{"compound": "the aqueous conversion of [Fe(H3SiO4)2(H2O)4] (octahedral, quintet, ligand bound by 2 O, protonated at O ×6) to [Fe(H3SiO4)2(H2O)2] (tetrahedral, quintet, ligand bound by 2 O, protonated at O ×6)", "system": "balanced by liquid water; ligand, in any protonation state: silicate", "method": "r2SCAN-D4/SMD//B3LYP-D4 with no outer waters", "remark": "not checked against measurements", "ΔG° at 25 °C [kJ/mol]": -3.9}
{"compound": "aqueous conversion of [Ti(C2H8O7P2)(OH)2(H2O)2]²⁺ (octahedral, singlet, ligand bound by 2 phosphoryl O, protonated at alcohol O and phosphoryl O ×4) to [Ti(C2H6O7P2)(H2O)5]²⁺ (pentagonal bipyramidal, singlet, ligand bound by 2 phosphoryl O, protonated at alcohol O and phosphoryl O ×2)", "system": "balanced by liquid water; ligand, in any protonation state: 1-hydroxyethane-1,1-diphosphonate", "method": "r2SCAN-D4/SMD//B3LYP-D4 with no outer waters", "remark": "not checked against measurements", "ΔG° at 25 °C [kJ/mol]": 26.5}
{"compound": "aqueous conversion of [La(C2H7O7P2)(H2O)7]²⁺ (capped square antiprismatic, singlet, ligand bound by 2 phosphoryl O, protonated at alcohol O and phosphoryl O ×3) to [La(C2H7O7P2)(H2O)8]²⁺ (capped square antiprismatic, singlet, ligand bound by 1 phosphoryl O, protonated at alcohol O and phosphoryl O ×3)", "system": "balanced by liquid water; ligand, in any protonation state: 1-hydroxyethane-1,1-diphosphonate", "method": "ωB97M-V/SMD//B3LYP-D4 with no outer waters", "remark": "not checked against measurements", "ΔG° at 25 °C [kJ/mol]": 21.8}
{"compound": "aqueous conversion of [Y(C2H3O2)(OH)(H2O)5]⁺ (distorted dodecahedral, singlet, ligand bound by 2 carboxyl O) to [Y(C2H3O2)(OH)(H2O)6]⁺ (square antiprismatic, singlet, ligand bound by 1 carboxyl O)", "system": "balanced by liquid water; ligand, in any protonation state: acetate", "method": "LC-ωPBE-D3(BJ)/SMD//B3LYP-D4 with no outer waters", "remark": "not checked against measurements", "ΔG° at 25 °C [kJ/mol]": 16.3}
{"compound": "aqueous conversion of [Ca(C2H4NO2)(OH)(H2O)5] (capped trigonal prismatic, singlet, ligand bound by 1 carboxyl O) to [Ca(C2H4NO2)(OH)(H2O)4] (capped trigonal prismatic, singlet, ligand bound by 1 amine N and 1 carboxyl O)", "system": "balanced by liquid water; ligand, in any protonation state: glycinate", "method": "PBE0-D3(BJ)/SMD//B3LYP-D4 with no outer waters", "remark": "not checked against measurements", "ΔG° at 25 °C [kJ/mol]": -5.2}
{"compound": "aqueous conversion of [LaF2(OH)(H2O)5] (distorted square antiprismatic, singlet) to [LaF2(OH)(H2O)2] (trigonal bipyramidal, singlet)", "system": "reaction balanced with liquid water", "method": "LC-ωPBE-D3(BJ)/SMD//B3LYP-D4 with no outer waters", "remark": "not checked against measurements", "ΔG° at 25 °C [kJ/mol]": -34.1}
{"compound": "the aqueous conversion of [Co(NO3)2(H2O)4]⁺ (octahedral, singlet, ligand bound by 2 O) to [Co(NO3)2(H2O)3]⁺ (octahedral, singlet, ligand bound by 3 O)", "system": "balanced by liquid water; ligand, in any protonation state: nitrate", "method": "LC-ωPBE-D3(BJ)/SMD//B3LYP-D4 with no outer waters", "remark": "not checked against measurements", "ΔG° at 25 °C [kJ/mol]": 7.4}
{"compound": "the aqueous conversion of [VOF(OH)(H2O)3] (distorted octahedral, doublet) to [VOF(OH)(H2O)2] (trigonal bipyramidal, doublet)", "system": "balanced by liquid water", "method": "r2SCAN-D4/SMD//B3LYP-D4 with no outer waters", "remark": "not checked against measurements", "ΔG° at 25 °C [kJ/mol]": -16.9}
{"compound": "aqueous conversion of [Ru(C2H6O7P2)(H2O)4] (octahedral, singlet, ligand bound by 2 phosphoryl O, protonated at alcohol O and phosphoryl O ×2) to [Ru(C2H6O7P2)(H2O)5] (octahedral, singlet, ligand bound by 1 phosphoryl O, protonated at alcohol O and phosphoryl O ×2)", "system": "balanced by liquid water; ligand, in any protonation state: 1-hydroxyethane-1,1-diphosphonate", "method": "LC-ωPBE-D3(BJ)/SMD//B3LYP-D4 with no outer waters", "remark": "not checked against measurements", "ΔG° at 25 °C [kJ/mol]": 6.3}
{"compound": "aqueous conversion of [Fe(C7H4O3)(H2O)4]⁺ (octahedral, sextet, ligand bound by 1 carboxyl O and 1 phenolic O) to [Fe(C7H5O3)(OH)(H2O)4]⁺ (octahedral, sextet, ligand bound by 1 carboxyl O, protonated at phenolic O)", "system": "balanced by liquid water; ligand, in any protonation state: salicylate", "method": "r2SCAN-D4/SMD//B3LYP-D4 with no outer waters", "remark": "not checked against measurements", "ΔG° at 25 °C [kJ/mol]": 19.3}
{"compound": "aqueous conversion of [Ca(C2H5O7P2)(H2O)6]⁻ (distorted capped trigonal prismatic, singlet, ligand bound by 1 phosphoryl O, protonated at alcohol O and phosphoryl O) to [Ca(C2H5O7P2)(H2O)5]⁻ (pentagonal bipyramidal, singlet, ligand bound by 2 phosphoryl O, protonated at alcohol O and phosphoryl O)", "system": "balanced by liquid water; ligand, in any protonation state: 1-hydroxyethane-1,1-diphosphonate", "method": "LC-ωPBE-D3(BJ)/SMD//B3LYP-D4 with no outer waters", "remark": "not checked against measurements", "ΔG° at 25 °C [kJ/mol]": -6.5}
{"compound": "aqueous conversion of [Pt(CH3N5)(OH)4(H2O)] (octahedral, singlet, ligand bound by 1 ring N, protonated at ring N) to [Pt(CH2N5)(OH)3(H2O)2] (octahedral, singlet, ligand bound by 1 ring N)", "system": "balanced by liquid water; ligand, in any protonation state: 5-aminotetrazolate", "method": "PBE0-D3(BJ)/SMD//B3LYP-D4 with no outer waters", "remark": "not checked against measurements", "ΔG° at 25 °C [kJ/mol]": 8.4}
{"compound": "aqueous conversion of [Sr(C4H4O6)(H2O)6] (dodecahedral, singlet, ligand bound by 2 carboxyl O, protonated at alcohol O ×2) to [Sr(C4H4O6)(H2O)7] (capped square antiprismatic, singlet, ligand bound by 2 carboxyl O, protonated at alcohol O ×2)", "system": "balanced by liquid water; ligand, in any protonation state: L-tartrate", "method": "LC-ωPBE-D3(BJ)/SMD//B3LYP-D4 with no outer waters", "remark": "not checked against measurements", "ΔG° at 25 °C [kJ/mol]": 16.3}
{"compound": "aqueous conversion of [WO2(C4H3O5)(OH)]²⁻ (distorted octahedral, singlet, ligand bound by 1 alcohol O and 2 carboxyl O) to [WO2(C4H3O5)(OH)(H2O)]²⁻ (octahedral, singlet, ligand bound by 1 alcohol O and 1 carboxyl O)", "system": "balanced by liquid water; ligand, in any protonation state: L-malate", "method": "PBE0-D3(BJ)/SMD//B3LYP-D4 with no outer waters", "remark": "not checked against measurements", "ΔG° at 25 °C [kJ/mol]": 18.7}
{"compound": "the aqueous conversion of [Sb(C6H4O7)(H2O)2]⁻ (roughly square pyramidal, singlet, ligand bound by 1 alcohol O and 2 carboxyl O) to [Sb(C6H5O7)(OH)]⁻ (seesaw, singlet, ligand bound by 1 alcohol O and 2 carboxyl O, protonated at carboxyl O)", "system": "balanced by liquid water; ligand, in any protonation state: citrate", "method": "ωB97M-V/SMD//B3LYP-D4 with no outer waters", "remark": "not checked against measurements", "ΔG° at 25 °C [kJ/mol]": -7.4}
{"compound": "aqueous conversion of [Au(C2HO4)(H2O)3]²⁺ (square planar, singlet, ligand bound by 1 carboxyl O, protonated at carboxyl O) to [Au(C2HO4)(H2O)2]²⁺ (square planar, singlet, ligand bound by 2 carboxyl O, protonated at carboxyl O)", "system": "balanced by liquid water; ligand, in any protonation state: oxalate", "method": "ωB97M-V/SMD//B3LYP-D4 with no outer waters", "remark": "not checked against measurements", "ΔG° at 25 °C [kJ/mol]": -6.3}
{"compound": "aqueous conversion of [V(C2H6O7P2)(H2O)4]⁺ (octahedral, triplet, ligand bound by 2 phosphoryl O, protonated at alcohol O and phosphoryl O ×2) to [V(C2H6O7P2)(H2O)5]⁺ (octahedral, triplet, ligand bound by 1 phosphoryl O, protonated at alcohol O and phosphoryl O ×2)", "system": "balanced by liquid water; ligand, in any protonation state: 1-hydroxyethane-1,1-diphosphonate", "method": "ωB97M-V/SMD//B3LYP-D4 with no outer waters", "remark": "not checked against measurements", "ΔG° at 25 °C [kJ/mol]": 24.7}
{"compound": "aqueous conversion of [TiCl(OH)(H2O)4]⁺ (octahedral, doublet) to [TiCl(OH)(H2O)3]⁺ (trigonal bipyramidal, doublet)", "system": "reaction balanced with liquid water", "method": "LC-ωPBE-D3(BJ)/SMD//B3LYP-D4 with no outer waters", "remark": "not checked against measurements", "ΔG° at 25 °C [kJ/mol]": 17.3}
{"compound": "aqueous conversion of [Mn(C2H5O7P2)(H2O)4]⁻ (octahedral, sextet, ligand bound by 2 phosphoryl O, protonated at alcohol O and phosphoryl O) to [Mn(C2H5O7P2)(H2O)3]⁻ (octahedral, sextet, ligand bound by 3 phosphoryl O, protonated at alcohol O and phosphoryl O)", "system": "balanced by liquid water; ligand, in any protonation state: 1-hydroxyethane-1,1-diphosphonate", "method": "ωB97M-V/SMD//B3LYP-D4 with no outer waters", "remark": "not checked against measurements", "ΔG° at 25 °C [kJ/mol]": -1.0}
{"compound": "aqueous conversion of [Ce(NO2)(H2O)7]²⁺ (distorted capped square antiprismatic, doublet, ligand bound by 2 O) to [Ce(NO2)(H2O)8]²⁺ (capped square antiprismatic, doublet, ligand bound by 1 O)", "system": "balanced by liquid water; ligand, in any protonation state: nitrite", "method": "LC-ωPBE-D3(BJ)/SMD//B3LYP-D4 with no outer waters", "remark": "not checked against measurements", "ΔG° at 25 °C [kJ/mol]": 20.6}
{"compound": "aqueous conversion of [TiF(OH)2(H2O)3] (octahedral, doublet) to [TiF(OH)2(H2O)2] (trigonal bipyramidal, doublet)", "system": "reaction balanced with liquid water", "method": "PBE0-D3(BJ)/SMD//B3LYP-D4 with no outer waters", "remark": "not checked against measurements", "ΔG° at 25 °C [kJ/mol]": -3.1}
{"compound": "aqueous conversion of [Fe(C3H2O4)(OH)(H2O)3]⁻ (octahedral, quintet, ligand bound by 2 carboxyl O) to [Fe(C3H2O4)(OH)(H2O)2]⁻ (trigonal bipyramidal, quintet, ligand bound by 2 carboxyl O)", "system": "balanced by liquid water; ligand, in any protonation state: malonate", "method": "ωB97M-V/SMD//B3LYP-D4 with 12 explicit outer waters and a learned potential's vibrations", "remark": "not checked against measurements; unsure by about 10 kJ/mol", "ΔG° at 25 °C [kJ/mol]": 7.0}
{"compound": "aqueous conversion of [Ce(SO3)(H2O)7]⁺ (capped square antiprismatic, doublet, ligand bound by 2 O) to [Ce(SO3)(H2O)8]⁺ (tricapped trigonal prismatic, doublet, ligand bound by 1 O)", "system": "balanced by liquid water; ligand, in any protonation state: sulfite", "method": "ωB97M-V/SMD//B3LYP-D4 with no outer waters", "remark": "not checked against measurements", "ΔG° at 25 °C [kJ/mol]": 15.4}
{"compound": "the aqueous conversion of [Cu(C2H6O2)(H2O)2]⁺ (T-shaped, singlet, ligand bound by 1 alcohol OH, protonated at alcohol O and coordinated alcohol O) to [Cu(C2H6O2)(H2O)3]⁺ (tetrahedral, singlet, ligand bound by 1 alcohol OH, protonated at alcohol O and coordinated alcohol O)", "system": "balanced by liquid water; ligand, in any protonation state: ethylene glycol", "method": "ωB97M-V/SMD//B3LYP-D4 with 12 explicit outer waters and a learned potential's vibrations", "remark": "not checked against measurements; unsure by about 10 kJ/mol", "ΔG° at 25 °C [kJ/mol]": 2.0}
{"compound": "aqueous conversion of [Ta(C2O4)2(OH)2(H2O)]⁻ (pentagonal bipyramidal, singlet, ligand bound by 4 carboxyl O) to [Ta(C2O4)2(OH)2]⁻ (octahedral, singlet, ligand bound by 4 carboxyl O)", "system": "balanced by liquid water; ligand, in any protonation state: oxalate", "method": "PBE0-D3(BJ)/SMD//B3LYP-D4 with no outer waters", "remark": "not checked against measurements", "ΔG° at 25 °C [kJ/mol]": -18.6}
{"compound": "aqueous conversion of [Sn(NO3)2(H2O)2] (roughly pentagonal pyramidal, singlet, ligand bound by 4 O) to [Sn(NO3)2(H2O)3] (square pyramidal, singlet, ligand bound by 2 O)", "system": "balanced by liquid water; ligand, in any protonation state: nitrate", "method": "r2SCAN-D4/SMD//B3LYP-D4 with no outer waters", "remark": "not checked against measurements", "ΔG° at 25 °C [kJ/mol]": 8.8}
{"compound": "aqueous conversion of [Ce(NO3)(H2O)7]²⁺ (capped square antiprismatic, doublet, ligand bound by 2 O) to [Ce(NO3)(H2O)6]²⁺ (dodecahedral, doublet, ligand bound by 2 O)", "system": "balanced by liquid water; ligand, in any protonation state: nitrate", "method": "PBE0-D3(BJ)/SMD//B3LYP-D4 with no outer waters", "remark": "not checked against measurements", "ΔG° at 25 °C [kJ/mol]": -2.1}
{"compound": "the aqueous conversion of [Hf(C6H4O2)(H2O)6]²⁺ (dodecahedral, singlet, ligand bound by 2 phenolic O) to [Hf(C6H4O2)(H2O)5]²⁺ (capped trigonal prismatic, singlet, ligand bound by 2 phenolic O)", "system": "balanced by liquid water; ligand, in any protonation state: catecholate", "method": "r2SCAN-D4/SMD//B3LYP-D4 with no outer waters", "remark": "not checked against measurements", "ΔG° at 25 °C [kJ/mol]": 3.3}
{"compound": "aqueous conversion of [TeF3(OH)2]⁻ (distorted square pyramidal, singlet) to [TeOF3]⁻ (seesaw, singlet)", "system": "reaction balanced with liquid water", "method": "r2SCAN-D4/SMD//B3LYP-D4 with no outer waters", "remark": "not checked against measurements", "ΔG° at 25 °C [kJ/mol]": 5.5}
{"compound": "aqueous conversion of [Cu(NH3)4(H2O)]³⁺ (square pyramidal, singlet) to [Cu(NH3)4(H2O)2]³⁺ (octahedral, triplet)", "system": "reaction balanced with liquid water", "method": "ωB97M-V/SMD//B3LYP-D4 with no outer waters", "remark": "not checked against measurements", "ΔG° at 25 °C [kJ/mol]": 23.6}
{"compound": "aqueous conversion of [Co(C2H7O7P2)(H2O)4]²⁺ (octahedral, singlet, ligand bound by 2 phosphoryl O, protonated at alcohol O and phosphoryl O ×3) to [Co(C2H7O7P2)(H2O)5]²⁺ (octahedral, quintet, ligand bound by 1 phosphoryl O, protonated at phosphoryl O ×4)", "system": "balanced by liquid water; ligand, in any protonation state: 1-hydroxyethane-1,1-diphosphonate", "method": "LC-ωPBE-D3(BJ)/SMD//B3LYP-D4 with no outer waters", "remark": "not checked against measurements", "ΔG° at 25 °C [kJ/mol]": 33.4}
{"compound": "aqueous conversion of [Hf(C2H5O2)(OH)(H2O)6]²⁺ (dodecahedral, singlet, ligand bound by 1 alcohol O, protonated at alcohol O) to [Hf(C2H5O2)(OH)(H2O)4]²⁺ (octahedral, singlet, ligand bound by 1 alcohol O, protonated at alcohol O)", "system": "balanced by liquid water; ligand, in any protonation state: ethylene glycol", "method": "LC-ωPBE-D3(BJ)/SMD//B3LYP-D4 with no outer waters", "remark": "not checked against measurements", "ΔG° at 25 °C [kJ/mol]": -17.1}